Computed values

Compound	Symmetry	System	Theory	Remark	Result
amorphous Ga-Zn oxide (Ga:Zn = 2:1)	-	O atom (of those within 4 Å) whose 1s level changes most at an O vacancy (charge +2)	r2SCAN ΔSCF	not checked against measurements; a learned potential made the glass; without the cell's charged background, about 0.2 eV higher per unit of positive charge; some sites include a lasting rearrangement of the glass	O 1s XPS binding energy shift from the oxygen average of the defect-free film, mean of the 3 sites coordinated to 3 Ga and 1 Zn 0.51 eV; O 1s XPS binding energy shift from the oxygen average of the defect-free film, mean of the 3 sites coordinated to 1 Ga and 3 Zn 0.33 eV
Al/Ru-terminated RuAl(110) with adsorbed RuCl3	-	-	optB88-vdW//rev-vdW-DF2	the same calculation in rev-vdW-DF2 missed its lab check; some starts fell apart, so it may be short-lived	ΔE_ads (negative for stable adsorption) -4.85 eV; ΔE_f (vs. Ru(s), HCl(g), H2(g)) -2.41 eV
a 2-atom In cluster on bare Ge(100), with buckled dimers (p(2×2))	-	lowest form found, unreacted with the surface	r2SCAN+rVV10	this method missed its lab check; may include a change of the surface itself	E_b = [n E_adatom/slab − E_cluster/slab − (n − 1) E_slab]/n 0.33 eV; adatom detachment energy (one atom, final state an isolated adatom) 0.67 eV; mean adsorption energy per atom relative to free atoms (positive = exothermic) 2.86 eV
hydroxylated α-cristobalite SiO2(101) (single silanols, 4.9 OH/nm²)	-	band of the symmetric C-H stretch of CH3 bonded to C (one mode per cell) at the reacting site after the step Hf-O-H* + ZnEt2 → Hf-O-ZnEt* + C2H6 (earlier: HfCl4 binds at O-H and loses Cl as HCl, then H2O replaces the grafted group's Cl with OH, releasing HCl (three times)), slab model with a cell area of 1.6 nm²	PBEsol	not checked against measurements; another conformer than in r2SCAN+rVV10; the product may have lower forms	IR intensity per cell with the field normal to the surface 0.6 km/mol
HfZrO4	Pc	Ga on Hf's site next to Sc on Hf's site, polar orthorhombic phase, Hf and Zr in alternate (001) planes, charge -1, spin 1/2, about C1 symmetry, nucleus: O with 1 Hf at 2.03 Å, 1 Ga at 2.06 Å and 1 Zr at 2.15 Å, 2.52 Å from the atom with the most spin	HSE06	this charge is never the stable one	N_p↑ − N_p↓ in the atom's PAW sphere 0.078 electrons
β-Si3N4(0001) with 6.0 NH2/nm² and 6.0 NH/nm²	-	gain peak (mostly the N-H stretch of hydrogen-bonded NH2 bonded to Si; the higher in wavenumber of 2 such) in the infrared difference spectrum (after less before, reacting groups only, field normal to the surface, 20 cm-1 line width) of the step N-Hf(NH2)(NMe2)2* + NH3 → N-Hf(NH2)2(NMe2)* + HNMe2 (earlier: Hf(NMe2)4 binds at N-H and loses NMe2 as HNMe2, then NH3 replaces the grafted group's NMe2 with NH2, releasing HNMe2), slab model with a cell area of 1.5 nm²	r2SCAN+rVV10	not checked against measurements; the product may have lower forms	increase in infrared intensity per cell (equivalent single line of the same height) 5.9 km/mol
amorphous In-Ga-Zn oxide (In:Ga:Zn = 4:1:1)	-	O atom (bonded to 3 In; 1.81 Å from the defect) at interstitial H (charge -1; as a hydroxyl; nearest metals In at 2.6 Å, In at 2.7 Å, In at 2.7 Å, In at 3.0 Å and In at 3.1 Å)	HSE06 on r2SCAN geometries	such values missed their lab check; a learned potential made the glass; it may ionize in a larger cell; metals trap two of the electrons, and in HSE06 such forms are almost never as stable as charge +1	¹⁷O NMR quadrupolar coupling parameter C_Q 4.04 MHz
Ga-Zn-O in the amorphous phase (Ga:Zn at. ratio 5:1)	-	Ga atom (bonded to 4 O; to 5 O without the defect; 2.97 Å from the defect) at interstitial H (charge -1; as a hydroxyl; nearest metals Ga at 2.4 Å, Zn at 2.5 Å, Zn at 2.5 Å, Ga at 2.6 Å and Ga at 2.7 Å)	LAK on r2SCAN geometries	such values missed their lab check; a learned potential made the glass; metals trap two of the electrons; includes a lasting rearrangement of the glass	⁷¹Ga quadrupole coupling constant (C_Q) 29.3 MHz
coherent epitaxial film of Al0.25Ga0.75As on the (001) surface of GaAs	-	Al atom (bonded to 1 Ga at 2.41 Å and 3 As at 2.46 Å; bonded to the added Ga; 3.5 Å into the Al0.25Ga0.75As from the interface) at Ga on As's site (charge -1; spin moment 1 μB; 4.9 Å into the Al0.25Ga0.75As from the interface) in a stack	PBEsol ΔSCF on HSE06 geometries	atoms' shifts narrowly missed their lab check; one small model of the interface; the alloy is an ordered stand-in; not converged with the cell's size; the frozen core made Al's shifts 12% off in test molecules	initial-state component of the Al 2p binding-energy shift, referenced to the average peak position inside the pristine Al0.25Ga0.75As -0.86 eV; Al 2p final-state shift vs. the average peak position in the interior of the pristine Al0.25Ga0.75As -0.06 eV
(110) surface of molybdenum, initially bare, with 14.3 hydrogen atoms added per square nanometer	-	recoil ejection of Mo from the surface, surface-normal outward recoil, Mo with 10 Mo-Mo / 3 Mo-H bonds to the surface, 1.08 Å below the topmost atom, lateral cell 0.84 nm², 0 K	r2SCAN+rVV10 on r2SCAN geometries	the same calculation in r2SCAN missed its lab check on differences between elements' cohesive energies	unrelaxed removal energy of neutral Mo (all atoms fixed) 8.27 eV
Ti-doped 4H-SiC (P6₃mc, 1.56% of C sites substituted, 7.6×10²⁰ cm⁻³)	-	r2SCAN cell dimensions of the dopant-free crystal, periodic neutral dopants, k site 4-fold coordinated by Si, local point group m, spin-orbit effects excluded	HSE06 on r2SCAN geometries	not checked against measurements	host-band free-carrier count per dopant 0.00; computed band gap E_g of the undoped host 3.136 eV
lanthanum interstitial in amorphous Ta2N	-	atom relaxed after insertion at the largest voids, unweighted mean over sites	RPBE on r2SCAN geometries	the same calculation in r2SCAN missed its lab check; a learned potential made the glass; other atoms move most in some hops; single hops understate the barrier to diffusion	lowest single-hop migration barrier 1.87 eV
amorphous AlOF	-	ligand transfer F* + AlCl(CH3)2 → Cl* + AlF(CH3)2, which hands Cl to a top Al atom (originally bonded to 4 F and 2 O), 1.39 nm² cell	r2SCAN+rVV10	not checked against measurements; one site of one small amorphous model; the starting site has a lower form	lowest bound-state energy found, referenced to the separated reactants -2.19 eV; E(separated products) − E(most strongly bound state found) 2.43 eV
zinc-blende BN	-	rhodium on the boron site (Rh_B)	DD-RSH-CAM	less sure for a partly filled d or f shell	charge-state transition level (-1/-2) referenced to the VBM 5.99 eV; charge-state transition level (-1/-2) under the CBM 0.55 eV
the reaction CuI* → Cu* + I* on Al-terminated θ-CuAl2(001) precovered with 6.2 C2H5 per nm²	-	1.46 nm² cell	harmonic transition-state theory on r2SCAN+rVV10//rev-vdW-DF2	the same calculation in rev-vdW-DF2 missed its lab check on clean surfaces' barriers; the surface itself rearranges; the layer rearranges into a lower form than its reference; an adsorbed atom has sunk below the surface; the layer has a lower arrangement that the search missed; the barrier may be too high, as the path starts above the reactants' lowest state; the saddle has no imaginary mode on a rigid slab	log10 of the backward rate constant in site⁻¹ s⁻¹ at 300 °C and unit coverages 4.4
Ir(100) slab with a CH3C adsorbate layer	-	periodic surface cell of 1.19 square nanometres	rev-vdW-DF2	-	average formation energy per adsorbed species at 0.8 per square nanometre, relative to CH4 and H2 in the gas phase 0.60 eV; average formation energy per adsorbed species at 3.4 per square nanometre, relative to CH4 and H2 in the gas phase 0.61 eV; average formation energy per adsorbed species at 5.0 per square nanometre, relative to CH4 and H2 in the gas phase 0.70 eV; average formation energy per adsorbed species at 6.7 per square nanometre, relative to CH4 and H2 in the gas phase 0.75 eV; average formation energy per adsorbed species at 7.6 per square nanometre, relative to CH4 and H2 in the gas phase 0.91 eV; average formation energy per adsorbed species at 8.4 per square nanometre, relative to CH4 and H2 in the gas phase 1.05 eV